Compound & Symmetry & System & Theory & Result \\
\hline
AlRuLa$_{2}$O$_{6}$ & I4/m & - & PBEsol & density of electronic states g(E) within roughly 0.2 eV on either side of the Fermi level 0.434 states/eV per atom; spin polarization ratio near the Fermi energy -82.73 %; highest spin moment of any atom 0.703 Bohr magnetons \\
MoNb & Pm-3m & in the unit cell of TaNb & rSCAN & density of electronic states g(E) within roughly 0.2 eV on either side of the Fermi level 0.646 states/eV per atom; mean magnitude of the group velocity on the Fermi surface 7.592 10⁵ m/s \\